Calculated properties

(110) surface of molybdenum with a 2×1 superstructure of oxygen in threefold hollows at half-monolayer coverage, C atom (bonded to H, 2 C and Ru; one of 6 alike) of intact adsorbed (benzene)(1,3-cyclohexadiene)ruthenium, adsorbate coverage of 0.89 per nm² by r²SCAN ΔSCF on r²SCAN+rVV10 geometries (remark: its lab check passed, but had no case like this; partly dissociated, with a bond stretched by over 18%; at best metastable, as a reacted form is lower) → C 1s core-level binding energy relative to E_F (calibrated against one experimental peak) 284.26 eV
bare Ir(111), C atom (in C14H17Ru; bonded to H, 2 C and Ru; one of 7 alike) of the adsorbed product of the step Ru(EtCp)2 → C14H17Ru* + H* (Ru(EtCp)2 dissociates at a C-H bond of an ethyl's CH3), coverage 0.98 per nm² by PBEsol ΔSCF on r²SCAN+rVV10 geometries (remark: its lab check passed, but had no case like this; the product may have lower forms; a charge-transfer final state, so the main line may lie higher) → C 1s core-level binding energy relative to E_F (calibrated against one experimental peak) 284.76 eV
bare Ru(0001), C atom (in C2H5Ga; bonded to 2 H, C and Ga) of reacted GaEt3 (split into C2H5Ga (on Ru) and 2 × C2H5 (on Ru)), coverage 0.99 per nm² by r²SCAN ΔSCF on r²SCAN+rVV10 geometries (remark: its lab check passed, but had no case like this; other products may be lower) → C 1s core-level binding energy relative to E_F (calibrated against one experimental peak) 283.77 eV
clean wurtzite ZnO(10-10), C atom (in C9H24HfN3; bonded to 3 H and C; one of 3 alike) of the adsorbed product of the step Hf(NEtMe)4 → Hf(NEtMe)3* + NEtMe*, adsorbate coverage of 0.75 per nm² by PBEsol ΔSCF on r²SCAN+rVV10 geometries (remark: its lab check passed, but had no case like this; the product may have lower forms) → E_B(C 1s) (adsorbate-free surface E_vac = 0, calibrated to one experimental line) 290.06 eV
α-cristobalite SiO2(101) slab with single (Q3) silanols at a coverage of 4.9 nm⁻², C atom (in a molecule with no bond to the surface; bonded to H and 2 C; one of 5 alike) of intact adsorbed SiPh(OMe)3, adsorbate coverage of 0.61 per nm² by r²SCAN ΔSCF on r²SCAN+rVV10 geometries (remark: its lab check passed, but had no case like this) → E_B(C 1s) (adsorbate-free surface E_vac = 0, calibrated to one experimental line) 290.96 eV
bare, distorted (100) surface of cubic TaN, C atom (in C3H5O2; bonded to 3 H and C) of reacted EtCOOH (split into C3H5O2 (on Ta) and H (on Ta)), adsorbate coverage of 0.65 per nm² by RPBE ΔSCF on r²SCAN+rVV10 geometries (remark: its lab check passed, but had no case like this; the thin slab distorts; the surface is metastable, as it has a lower form; the slab is probably too thin, so it may be 0.4 eV off; other products may be lower; the hole is probably overscreened in this small cell; a charge-transfer final state, so the main line may lie higher) → C 1s core-level binding energy relative to E_F (calibrated against one experimental peak) 286.22 eV
bare W(110), C atom (bonded to 2 H and 2 C; C-C 1.52 to 1.53 Å) of intact adsorbed HexSH, coverage 0.88 per nm² by RPBE ΔSCF on r²SCAN+rVV10 geometries (remark: its lab check passed, but had no case like this; at best metastable, as a reacted form is lower; the hole is probably overscreened in this small cell; a charge-transfer final state, so the main line may lie higher) → C 1s core-level binding energy relative to E_F (calibrated against one experimental peak) 285.54 eV
β-Si3N4(0001) with 6.0 NH2 and 6.0 NH per nm², C atom (in C4H12NSi; bonded to 3 H and N; one of 2 alike) of the adsorbed product of the step N-H* + SiMe2(NMe2)2 → N-SiMe2(NMe2)* + HNMe2, coverage 0.67 per nm² by HSE06 ΔSCF on r²SCAN+rVV10 geometries (remark: its lab check passed, but had no case like this; the product may have lower forms) → E_B(C 1s) (adsorbate-free surface E_vac = 0, calibrated to one experimental line) 290.01 eV
clean Si-Co-Si trilayer-terminated CoSi2(111), C atom (bonded to 3 H and Si; one of 3 alike) of intact adsorbed SiMe3(OMe), adsorbate coverage of 0.91 per nm² by RPBE ΔSCF on r²SCAN+rVV10 geometries (remark: its lab check passed, but had no case like this; the hole is probably overscreened in this small cell) → C 1s core-level binding energy relative to E_F (calibrated against one experimental peak) 284.48 eV
bare C54-phase TiSi2(001), C atom (bonded to 3 H and N; one of 2 alike) of intact adsorbed SiMe3(NMe2), adsorbate coverage of 0.64 per nm² by RPBE ΔSCF on r²SCAN+rVV10 geometries (remark: its lab check passed, but had no case like this; the thin slab distorts; the surface is metastable, as it has a lower form; a bond of the surface opens) → C 1s core-level binding energy relative to E_F (calibrated against one experimental peak) 286.21 eV
a-Al2O3 functionalized with OH at 7.2 groups/nm², C atom (bonded to O and Ru; one of 2 alike) of intact adsorbed RuCpEt(CO)2, adsorbate coverage of 0.90 per nm² by r²SCAN ΔSCF on r²SCAN+rVV10 geometries (remark: its lab check passed, but had no case like this; one small patch, and a learned potential made the glass; the surface is metastable, as it has a lower form) → E_B(C 1s) (adsorbate-free surface E_vac = 0, calibrated to one experimental line) 292.62 eV
chlorine-passivated Si(100)-2×1 surface with a single Cl on every dimer atom, C atom (in C3H6O; bonded to 3 H and C; one of 2 alike) of reacted acetone (inserted into a surface Si-Si bond), adsorbate coverage of 0.85 per nm² by HSE06 ΔSCF on r²SCAN+rVV10 geometries (remark: other products may be lower) → E_B(C 1s) (adsorbate-free surface E_vac = 0, calibrated to one experimental line) 289.78 eV
bare TiN(100), C atom (bonded to 3 H and C; one of 4 alike) of intact adsorbed SiH3(NiPr2), coverage 0.86 per nm² by PBEsol ΔSCF on r²SCAN+rVV10 geometries (remark: its lab check passed, but had no case like this; the hole is probably overscreened in this small cell; a charge-transfer final state, so the main line may lie higher) → C 1s core-level binding energy relative to E_F (calibrated against one experimental peak) 286.10 eV
hydroxylated monoclinic HfO2(-111), with 2.3 terminal OH and 2.3 bridging OH per nm², C atom (in C7H12HfNO; bonded to H, 2 C and Hf; one of 5 alike) of the adsorbed product of the step O-Hf(C5H5)(NMe2)2* + H2O → O-Hf(C5H5)(NMe2)(OH)* + HNMe2 (earlier: HfCp(NMe2)3 binds at O-H and loses NMe2 as HNMe2), coverage 0.76 per nm² by HSE06 ΔSCF on r²SCAN+rVV10 geometries (remark: its lab check passed, but had no case like this; the product may have lower forms) → E_B(C 1s) (adsorbate-free surface E_vac = 0, calibrated to one experimental line) 290.00 eV
OH-terminated bixbyite Y2O3(111) with a bridging OH density of 3.1 nm⁻², C atom (in C6H6N; bonded to H and 2 C; C-C 1.38 to 1.40 Å; one of 2 alike) of the adsorbed product of the step OH* + aniline → NHPh* + H2O, adsorbate coverage of 0.52 per nm² by HSE06 ΔSCF on r²SCAN+rVV10 geometries (remark: its lab check passed, but had no case like this; the product may have lower forms) → E_B(C 1s) (adsorbate-free surface E_vac = 0, calibrated to one experimental line) 289.06 eV
bare Ta(110), C atom (in CO; bonded to O, and to 3 Ta of the surface) of the adsorbed product of the step Ru(dmbd)(CO)3 → Ru(dmbd)(CO)2* + CO* (dmbd = 2,3-dimethylbutadiene), coverage 0.81 per nm² by RPBE ΔSCF on r²SCAN+rVV10 geometries (remark: its lab check passed, but had no case like this; the product may have lower forms) → C 1s core-level binding energy relative to E_F (calibrated against one experimental peak) 284.19 eV
(-111)-oriented monoclinic ZrO2 after surface hydroxylation (4.5 × 10¹⁴ OH/cm² in bridging sites), C atom (in C5H7O2; bonded to O and 2 C; one of 2 alike) of reacted acetylacetone (enol) (split into C5H7O2 (on Zr) and H (on O)), adsorbate coverage of 0.75 per nm² by HSE06 ΔSCF on r²SCAN+rVV10 geometries (remark: its lab check passed, but had no case like this; other products may be lower; less sure, as electrons probably drifted into a level that the hole pulls down) → E_B(C 1s) (adsorbate-free surface E_vac = 0, calibrated to one experimental line) 291.95 eV
gaseous tetrakis(isocyanato)silane (Si(NCO)4), C atom (bonded to O and N; one of 4 alike), isolated-molecule calculation by PBEsol ΔSCF on r²SCAN+rVV10 geometries → C 1s photoelectron peak position on a vacuum-referenced binding-energy scale calibrated with one experimental line 295.38 eV, C 1s CLS relative to C coordinated to 4 H in an isolated CH4 molecule 4.54 eV
pristine Cu(111), C atom (bonded to 2 H, C and Al; one of 2 alike) of intact adsorbed AlEt3, adsorbate coverage of 1.14 per nm² by r²SCAN ΔSCF on r²SCAN+rVV10 geometries (remark: its lab check passed, but had no case like this) → C 1s core-level binding energy relative to E_F (calibrated against one experimental peak) 283.02 eV
pristine NiAl(110), C atom (bonded to 3 H and N; C-N 1.47 Å; one of 6 alike) of intact adsorbed Ti(NMe2)4, adsorbate coverage of 1.08 per nm² by PBEsol ΔSCF on r²SCAN+rVV10 geometries (remark: its lab check passed, but had no case like this) → C 1s core-level binding energy relative to E_F (calibrated against one experimental peak) 285.36 eV
gaseous methylaluminium (AlMe), C atom (bonded to 3 H and Al), isolated molecule by HSE06 ΔSCF on r²SCAN+rVV10 geometries (remark: its lab check passed, but lacked some of these elements) → C 1s photoelectron peak position on a vacuum-referenced binding-energy scale calibrated with one experimental line 289.37 eV, C 1s CLS relative to C coordinated to 4 H in an isolated CH4 molecule -1.47 eV
pristine RuAl(110), C atom (in C6H15NSi; bonded to H, N and 2 C; one of 2 alike) of reacted SiH3(NiPr2) (split into C6H15NSi (on Al and Ru) and 2 × H (on Ru)), adsorbate coverage of 1.00 per nm² by PBEsol ΔSCF on r²SCAN+rVV10 geometries (remark: its lab check passed, but had no case like this; other products may be lower) → C 1s core-level binding energy relative to E_F (calibrated against one experimental peak) 285.62 eV
bare NiSi(010), in the setting Pnma, whose b is the shortest axis, C atom (bonded to 3 H and Al) of intact adsorbed AlMe3, coverage 0.89 per nm² by RPBE ΔSCF on r²SCAN+rVV10 geometries (remark: its lab check passed, but had no case like this; the thin slab distorts; the surface is metastable, as it has a lower form; at best metastable, as a reacted form is lower) → C 1s core-level binding energy relative to E_F (calibrated against one experimental peak) 283.48 eV
gaseous dichlorobis(cyclopentadienyl)hafnium (HfCp2Cl2), C atom (bonded to H, 2 C and Hf; one of 10 alike), isolated-molecule calculation by HSE06 ΔSCF on r²SCAN+rVV10 geometries (remark: its lab check passed, but lacked some of these elements) → C 1s photoelectron peak position on a vacuum-referenced binding-energy scale calibrated with one experimental line 290.62 eV, C 1s CLS relative to C coordinated to 4 H in an isolated CH4 molecule -0.22 eV